First-principles data

HSE06@PBE run on CsKBr2 (R-3m), (11-20) surface, 9.9 Å film finished: ionization potential = 6.33 eV
PW91 run on lanthanum hexaboride (Pm3̄m), (111)-oriented surface, t_film = 4.8 Å finished: ionization potential = 4.11 eV
r²SCAN+D3(BJ) run on SnGeSe4 (P2/m), sheet, 1 layer finished: ionization potential = 6.08 eV
HSE06@PBE run on half-Heusler NbRuSb, (110)-oriented surface, t_film = 8.7 Å finished: ionization potential = 4.43 eV
GGA-PBE run on Al₅P₃Sb₂ (R3m), (112̄0)-oriented surface, t_film = 6.1 Å finished: ionization potential = 5.09 eV
LDA run on CaAsTe₃ (R3̄), nanosheet, 1 monolayer finished: ionization potential = 5.80 eV
rev-vdW-DF2 run on theophrastite (H₂NiO₂), nanosheet, 3L finished: ionization potential = 2.60 eV
GGA-PBE run on Ga₃P₂As (I4̄m2), (100)-oriented surface, t_film = 7.8 Å finished: ionization potential = 5.18 eV
HSE06@PBE run on zinc metasilicate (C2/m), (100)-oriented surface, t_film = 5.9 Å finished: ionization potential = 8.22 eV
LDA run on SnGeS2 (Cm), (010) surface, 5.8 Å film finished: ionization potential = 4.47 eV
HSE06@PBE run on fluorite-type strontium chloride (Fm3̄m), (111)-oriented surface, t_film = 8.0 Å finished: ionization potential = 8.23 eV
revPBE+D3(BJ) run on copper indium gallium oxide (Cu₂InGaO₄) (P3̄m1), (101̄0)-oriented surface, t_film = 8.2 Å finished: ionization potential = 4.77 eV
LAK run on Pb2SnTiO6 (I4/m), (100) surface, 8.5 Å film finished: ionization potential = 6.15 eV
GGA-PBE run on GaTaC2 (R3m), (11-20) surface, 8.6 Å film finished: ionization potential = 4.27 eV
HSE06@PBE run on GeSb₂S₂Te₂, neutral S-on-Te antisite (STe) (next to 3 Sb) in a sheet, simulation box of 28 atoms (remark: doubtful) finished: ionization potential = 5.07 eV
optB88-vdW run on magnesium zinc oxide (MgZnO₂) (Cm), (010)-oriented surface, t_film = 8.3 Å finished: ionization potential = 5.73 eV
TPSS run on indium monotelluride (P6₃/mmc), nanosheet, 3L finished: ionization potential = 4.92 eV
GGA-PBEsol run on ScAlCTe (R3m), (112̄0)-oriented surface, t_film = 15.2 Å finished: ionization potential = 4.57 eV
GGA-PBE run on InGa₃As₂Sb₂ (P3m1), (112̄0)-oriented surface, t_film = 8.6 Å finished: ionization potential = 4.87 eV
GGA-PBEsol run on YSc2InN4 (I4/mmm), (100) surface, 4.6 Å film finished: ionization potential = 3.54 eV
HSE06 run on C (Fd-3m), (111) surface, 16.5 Å film, hydrogen-capped finished: ionization potential = 4.04 eV
GGA-PBE run on IrSbS (Pmn2₁), (110)-oriented surface, t_film = 12.1 Å finished: ionization potential = 4.87 eV
r²SCAN run on cesium peroxide (Immm), (010)-oriented surface, t_film = 9.5 Å finished: ionization potential = 2.41 eV
GGA-PBEsol run on Ga₅As₄Sb (Imm2), (100)-oriented surface, t_film = 6.1 Å finished: ionization potential = 4.95 eV